A periodically ordered alloy containing 1 Al_Si per 16 Si lattice sites in elemental silicon in Fd3̄m, no. 227 (neutral Si₁₅Al supercell, space group F4̄3m, uniaxial tension along [111], all other stress components relaxed) was studied in HSE06 on r2SCAN geometries (remark: on a coarse k-mesh that may miss the band edges), where its E_LUMO − E_HOMO at the r²SCAN σ_max (0 in case of carrier doping by the impurity) equals 0.00 eV.
Within r2SCAN with HSE06 band edges + a hydrogenic model with r2SCAN's band mass, the Kᵢ defect in germanium (under the most favourable growth conditions for the dopant, Δμ_K = -0.58 eV relative to the elemental phase) (remark: an unsure finite-size correction; a lower state may be missing; not checked against measurements) is found to have a defect formation energy of the 0 charge state for EF at the valence band edge of 4.01 eV.
the gas-phase reaction GaH2(NEt2) → GaH(NEt2) + H was studied in a collision-limit estimate on ωB97M-V//PBE0-D3(BJ) (remark: not checked against measurements), where its common logarithm of an upper bound on the high-pressure-limit rate constant in s⁻¹ at 200 °C equals -20.8, its common logarithm of an upper bound on the high-pressure-limit rate constant in s⁻¹ at 300 °C equals -14.2 and its common logarithm of an upper bound on the high-pressure-limit rate constant in s⁻¹ at 400 °C equals -9.6.
Within HISS, an O vacancy with added 2 F near the interface of amorphous Al2O3 on amorphous InGaZn4O7 (0.7 Å into the amorphous Al2O3 from interface 1) (remark: one site in one model; includes a wider rearrangement of the stack; not checked against measurements) is found to have an energy required to remove 2 F as free atoms, with the charge staying at 0 of 10.81 eV.
An O atom (bonded to 1 In, 1 Ga and 1 Zn; 2.98 Å from the defect) at an O vacancy (charge 0; the missing O was bonded to 2 In and 1 Ga; nearest metals Ga at 1.5 Å, In at 1.8 Å, In at 2.5 Å, Ga at 3.4 Å and Zn at 3.5 Å) in a-In–Ga–Zn–O with cation ratio In:Ga:Zn = 3:1:2 was studied in r2SCAN (remark: such values missed their lab check; a learned potential made the glass), where its electric quadrupole coupling constant C_Q of the O-17 nucleus equals 5.22 MHz and its η (EFG) equals 0.55.
Fe on Zr's site in monoclinic ZrO2 in P21/c (charge +1, spin 5/2, about C1 symmetry, nucleus: Fe with 6 O at 1.80 to 2.22 Å, part of the defect and with the most spin) was studied in DD-PBE0 on HSE06 geometries (remark: transition-metal guests' couplings missed their lab check; the orbital term is left out, and may be large), where its isotropic component of the ⁵⁷Fe A tensor equals -10.4 MHz and its anisotropic ⁵⁷Fe hyperfine coupling constant b (A∥ = a + 2b) equals 2.63 MHz.
the reaction Al(N(CH3)2)* + H* → Al* + HN(CH3)2* on Al-terminated Al3Ti(110) was studied in harmonic transition-state theory on RPBE//rev-vdW-DF2 (remark: the saddle is only one stage's, and another may be higher; a lower minimum lies just before the saddle; DFT didn't follow the whole path), where its log10 of the forward rate constant in site⁻¹ s⁻¹ at 200 °C and unit coverages equals 4.3, its log10 of the forward rate constant in site⁻¹ s⁻¹ at 300 °C and unit coverages equals 6.1 and its log10 of the forward rate constant in site⁻¹ s⁻¹ at 400 °C and unit coverages equals 7.3.
an N dangling bond (backed by two Si) near the interface of Si3N4 on the polar faces of Al0.25Ga0.75N (1.8 Å into the amorphous Si3N4 from interface 2, the N face, (000-1), of Al0.25Ga0.75N against Si3N4, total charge 0, reaction: among the atoms of N• + H2, a step that breaks N-H and N-H and forms N-Si, N-H and Si-H) was studied in HISS (remark: one path at one site in one model; the dangling bond's spin starts on another atom; not checked against measurements), where its initial-state energy on the reaction path, measured from the bare neutral dangling bond and isolated H₂ equals -2.36 eV and its asymptotic reaction energy (separated reactants to separated products) equals -0.26 eV.
Within RPBE//r2SCAN+rVV10, the reaction HF(g) → HF(surface, split or whole) on rearranged F-bearing amorphous HfO₂ surface at an adsorbed HF coverage of 0.8 nm⁻² (A = 1.20 nm² per surface cell) (remark: not checked against measurements; one patch of a glass that a learned potential made) is found to have an average reaction energy from zero to this coverage of -0.32 eV.
Within r2SCAN + transition-state theory with a kT/h prefactor, an O vacancy near the interface of amorphous HfO2 on amorphous InGaZnO4 (1.0 Å into the amorphous InGaZnO4 from interface 1, total charge +2, reaction: H in the O vacancy + H on a nearby anion → the vacancy + H2) (remark: one path at one site in one model; not checked against measurements) is found to have a log10(kf/s⁻¹) with zero-point energy correction at 125 °C of -11.8, a log10(kf/s⁻¹) with zero-point energy correction at 400 °C of -1.5, a decadic logarithm of the ZPVE-corrected rate constant of the reverse reaction in s⁻¹ at 125 °C of 6.5 and a decadic logarithm of the ZPVE-corrected rate constant of the reverse reaction in s⁻¹ at 400 °C of 9.4.
Within PBEsol (partly with r2SCAN force constants) + T-matrix and Boltzmann transport, P on B's site in cubic BAs in F-43m (charge +2, no free-carrier scattering, 1e20 defects/cm³) (remark: the same calculation in r2SCAN missed its lab check on dopants that give free carriers; from a small supercell, whose images affect the defect strongly) is found to have an avg. phonon-defect scattering rate (ΔIFC only, f = 1.5 THz) of 0.056 ns⁻¹, an avg. phonon-defect scattering rate (ΔIFC only, f = 2 THz) of 0.22 ns⁻¹, an avg. phonon-defect scattering rate (ΔIFC only, f = 3 THz) of 2.0 ns⁻¹, an avg. phonon-defect scattering rate (ΔIFC only, f = 4 THz) of 26 ns⁻¹, an avg. phonon-defect scattering rate (ΔIFC only, f = 6 THz) of 28 ns⁻¹ and an avg. phonon-defect scattering rate (ΔIFC only, f = 8 THz) of 15 ns⁻¹.
Within LDA on rescaled PBEsol geometries, the open step along [1-100] on the (0001) surface of Ru in P63/mmc (unreconstructed, one layer high, from the vicinal (1 1 -2 14) surface with terraces 9.4 Å wide, mean of two alternating steps) (remark: such dipoles came out smaller than the few measured ones) is found to have a step dipole moment per repeat unit (positive when it reduces the work function) of 0.384 D.
The reaction Ru(tmm)(CO)3 → Ru(tmm)(CO)2* + CO* (Ru(tmm)(CO)3 = tricarbonyl(trimethylenemethane)ruthenium) at a full inhibitor layer of 3-hexyne (bound by hexyne → C6H9* + ½ H2; 2.8 per nm²) on pristine TiN(100) (lateral cell area 1.78 nm², under 10 Pa of gas) was studied in transition-state theory on optB88-vdW//r2SCAN+rVV10 (remark: not checked against measurements; from a constrained structure, not a true saddle; its electronic state is in doubt; the product can fall back, so it assumes a further step that takes 1 s; with estimated vibrations), where its log10 of the site-normalized net reaction rate in s⁻¹ at 150 °C, with competing channels neglected equals -18.0, its log10 of the site-normalized net reaction rate in s⁻¹ at 250 °C, with competing channels neglected equals -17.2 and its log10 of the site-normalized net reaction rate in s⁻¹ at 350 °C, with competing channels neglected equals -16.6.
Within r2SCAN+rVV10, the reaction Si-O + H2O → Si-OH + H-O of one molecule with one Si-O bond in amorphous phosphosilicate with a 1:8 phosphorus-to-silicon atom ratio (represented by Si₃₂P₄O₇₄) (in the pre-reactive complex for attack at Si in 4-fold O coordination, at a typical 1.6 Å bond to a leaving O that links 2 Si at an angle of 161°) (remark: the glass is a bond-switching model) is found to have an atoms-in-molecules (AIM) charge on the Si undergoing attack of 3.28 e, a QTAIM charge of the leaving O atom of -1.63 e, a Bader charge of the molecule-derived O of -1.25 e and an AIM charge on the hydrogen atom being transferred of 0.62 e.
IrHCl₂⁺ formation from gas-phase IrH₂Cl₂ (e⁻ + IrH₂Cl₂ → IrHCl₂⁺ + H + 2e⁻) was studied in B2GP-PLYP-D3(BJ)//ωB97X-D3(BJ) (remark: not checked against measurements), where its thermochemical threshold at 0 K equals 12.33 eV.
the P-4m2 phase of Si₃Ge with antimony substituted for 6.25% of its germanium atoms (7.5×10²⁰ dopants per cm³) (ordered-alloy model without spin-orbit coupling, periodic arrangement of neutral dopant atoms, undoped bulk r2SCAN cell dimensions) was studied in r2SCAN (remark: not checked against measurements), where its Fermi level relative to the conduction band minimum in the rigid-band model of the undoped host with the same number of electrons equals 0.403 eV and its D(EF) for rigid bands of the pure host at matched electron density equals 4.2e+21 per eV per cm³.